Simulation summary

- adsorbate-free Mo(110) surface, ordered monolayer of the phosphonic acid C11H23O3P (R-PO(OH)2 → RPO3H* + ½ H2, R = undec-10-enyl), packing density 4.09 molecules/nm², 2 per supercell: rev-vdW-DF2 (remark: this kind of calculation missed its lab check; such tilts were far too large) average inclination of the tails to the substrate normal 44 °
- bare anatase TiO2(101), ordered monolayer of the thiol C10H5F17S (R-SH → RS* + H*, R = 1H,1H,2H,2H-perfluorodecyl, H* on a surface anion), 2.07 molecules per nm², 2 per cell: rev-vdW-DF2 (remark: this kind of calculation missed its lab check; such tilts were far too large; protons moved, so the layer isn't quite the equation's product) average inclination of the tails to the substrate normal 60.5 °
- clean (100) facet of TiN, ordered monolayer of the alkyne C14H26 (R-C≡CH → RCC* + ½ H2, R = dodecyl), packing density 3.2 molecules/nm², 2 per supercell: rev-vdW-DF2 (remark: this kind of calculation missed its lab check; such tilts were far too large) average inclination of the tails to the substrate normal 57 °
- adsorbate-free Cu(100) surface, ordered monolayer of the thiol C12H10S (R-SH → RS* + ½ H2, R = biphenyl-4-yl), packing density 3.94 molecules/nm², 2 per supercell: rev-vdW-DF2 (remark: this kind of calculation missed its lab check; without the metal adatoms that real thiolates bind; such tilts were far too large) average inclination of the tails to the substrate normal 17.5 °
- adsorbate-free Ta(110) surface, ordered monolayer of the thiol C4H10S (R-SH → RS* + ½ H2, R = butyl), packing density 5.21 molecules/nm², 2 per supercell: rev-vdW-DF2 (remark: this kind of calculation missed its lab check; such tilts were far too large) average inclination of the tails to the substrate normal 37 °
- clean monoclinic HfO₂(001), ordered monolayer of the carboxylic acid C19H38O2 (R-COOH → RCOO* + H*, R = octadecyl, H* on a surface anion), packing density 2.53 molecules/nm², 2 per supercell: rev-vdW-DF2 (remark: this kind of calculation missed its lab check; such tilts were far too large; includes a rearrangement of the surface) average inclination of the tails to the substrate normal 63.5 °
- bare α-Al2O3(0001), ordered monolayer of C6H6O (R-OH → RO* + H*, R = phenyl, H* on a surface anion), 3.41 molecules per nm², 2 per cell: rev-vdW-DF2 (remark: this kind of calculation missed its lab check; such tilts were far too large) average inclination of the tails to the substrate normal 53 °
- H-terminated Si(100)-(2×1) (one H per dimer atom), ordered monolayer of the alkene C12H7F17 (Si-H* + R-CH=CH2 → Si-CH2CH2R*, R = 1H,1H,2H,2H-perfluorodecyl), packing density 3.38 molecules/nm², 2 per supercell: rev-vdW-DF2 (remark: this kind of calculation missed its lab check; such tilts were far too large) average inclination of the tails to the substrate normal 35 °
- hydroxylated (0001) surface of α-quartz SiO₂ (geminal silanols, 9.7 OH/nm²), ordered monolayer of the silanetriol C11H26O3Si (O-H* + R-Si(OH)3 → O-Si(OH)2R* + H2O, R = undecyl), packing density 3.25 molecules/nm², 2 per supercell: rev-vdW-DF2 (remark: this kind of calculation missed its lab check; such tilts were far too large; the silanes aren't cross-linked; includes a rearrangement of the surface) average inclination of the tails to the substrate normal 54 °
- bare Au(111), ordered monolayer of the thiol C18H38S (R-SH → RS* + ½ H2, R = octadecyl), 3.92 molecules per nm², 2 per cell: rev-vdW-DF2 (remark: this kind of calculation missed its lab check; without the metal adatoms that real thiolates bind; such tilts were far too large; without the herringbone reconstruction) average inclination of the tails to the substrate normal 48 °
- clean (111) facet of Cu₂O, ordered monolayer of the amine C10H6F17N (R-NH2 → RNH2*, R = 1H,1H,2H,2H-perfluorodecyl), packing density 2.15 molecules/nm², 2 per supercell: rev-vdW-DF2 (remark: this kind of calculation missed its lab check; such tilts were far too large; a non-stoichiometric surface may be more stable; includes a rearrangement of the surface) average inclination of the tails to the substrate normal 60.5 °
- bare monoclinic ZrO2(-111), ordered monolayer of the thiol C11H24S (R-SH → RS* + H*, R = undecyl, H* on a surface anion), 4.51 molecules per nm², 2 per cell: rev-vdW-DF2 (remark: this kind of calculation missed its lab check; such tilts were far too large; protons moved, so the layer isn't quite the equation's product) average inclination of the tails to the substrate normal 41.5 °